Simulation summary

[optPBE-vdW] Pb6STe5 [P-3m1], (10-10) surface, 3.9 Å film (remark: doubtful: it includes the strain energy of another functional's geometry): surface energy = 0.49 J/m2
[HSE06] In6Ga2Bi [C2/m], (010) surface, 4.7 Å film (remark: doubtful: it includes the strain energy of another functional's geometry): surface energy = 0.40 J/m2
[BEEF-vdW] CaNbO3 [R3c], (11-20) surface, 11.1 Å film (remark: doubtful: it includes the strain energy of another functional's geometry): surface energy = 1.14 J/m2
[PBEsol+U] gamma-manganese selenide, (10-10) surface, 14.3 Å film (remark: not the ground state; doubtful: it includes the strain energy of another functional's geometry): surface energy = 0.43 J/m2
[HSE06] BaIr4Ge6 [I-42m], (001) surface, 9.0 Å film (remark: doubtful: it includes the strain energy of another functional's geometry): surface energy = 1.13 J/m2
[PBEsol+D3(BJ)] Mg5Zn4Al4 [No. 87], (101) surface, 3.8 Å film (remark: doubtful: it includes the strain energy of another functional's geometry): surface energy = 1.32 J/m2
[HSE06] HfCu2Si2 [No. 139], (100) surface, 5.5 Å film (remark: doubtful: it includes the strain energy of another functional's geometry): surface energy = 1.82 J/m2
[HSE03] ZrTa2WC4 [R3m], (11-20) surface, 4.7 Å film (remark: doubtful: it includes the strain energy of another functional's geometry): surface energy = 3.40 J/m2
[r2SCAN] GdCu2Ge2 [No. 139], (100) surface, 4.0 Å film (remark: doubtful: it includes the strain energy of another functional's geometry): surface energy = 1.42 J/m2
[r2SCAN+rVV10] Cs2PbSbH [P21/m], (010) surface, 13.9 Å film: surface energy = 0.39 J/m2
[r2SCAN] Ga3Al2As5 [No. 119], (100) surface, 6.0 Å film: surface energy = 0.83 J/m2
[HSE06] Ag5SF4 [No. 87], (100) surface, 7.8 Å film (remark: doubtful: it includes the strain energy of another functional's geometry): surface energy = 0.30 J/m2
[r2SCAN+SOC] MgPtIn [No. 216], (110) surface, 13.4 Å film (remark: doubtful: it includes the strain energy of another functional's geometry): surface energy = 1.02 J/m2
[r2SCAN] Mg2ZnTe3 [Cc], (010) surface, 6.7 Å film: surface energy = 0.36 J/m2
[r2SCAN+SOC] SrZn3 [No. 59], (100) surface, 6.4 Å film: surface energy = 0.79 J/m2
[r2SCAN+rVV10+SOC] HfZn2Ga2 [Cmcm], (001) surface, 7.7 Å film (remark: doubtful: it includes the strain energy of another functional's geometry): surface energy = 1.82 J/m2
[LDA] LiLuTe2 [No. 166], (11-20) surface, 10.5 Å film (remark: doubtful: it includes the strain energy of another functional's geometry): surface energy = 0.75 J/m2
[LDA] Al4PAs2Sb [No. 121], (100) surface, 8.6 Å film (remark: doubtful: it includes the strain energy of another functional's geometry): surface energy = 1.18 J/m2
[r2SCAN] SrY2Ni4Ga2 [C2/m], (001) surface, 7.8 Å film: surface energy = 1.50 J/m2
[HISS] Rh2MoO6 [P42/mnm], (001) surface, 18.0 Å film (remark: doubtful: it includes the strain energy of another functional's geometry): surface energy = 1.75 J/m2
[r2SCAN] Fe2Rh3Cu [No. 164], (10-10) surface, 10.8 Å film: surface energy = 2.36 J/m2
[r2SCAN] BaAg3Sb2 [C2/m], (110) surface, 8.8 Å film: surface energy = 0.58 J/m2
[HSE12s] AgCu5Zn4 [P4/mmm], (101) surface, 8.6 Å film (remark: doubtful: it includes the strain energy of another functional's geometry): surface energy = 1.28 J/m2
[HSE06] Y2PdAg [No. 123], (110) surface, 14.9 Å film (remark: doubtful: it includes the strain energy of another functional's geometry): surface energy = 1.00 J/m2